(111) surface of iridium with 25% of its fcc hollows occupied by oxygen in a 2×2 superstructure, C atom (in CO; bonded to O, and to Ir of the surface) of reacted CoCp(CO)2 (split into C6H5CoO (on Ir) and CO (on Ir)), at a coverage of 0.98/nm² by r2SCAN ΔSCF on r2SCAN+rVV10 geometries (remark: its lab check passed, but had no case like this; other products may be lower) -> core-level C 1s binding energy (from the Fermi level, calibrated to one measured line) 286.19 eV